compound & symmetry & theory & remark & magnetic moment per atom [μB/atom] \\
\hline
OsAlCl6 & R-3m & r²SCAN & not the ground state & 0.00 \\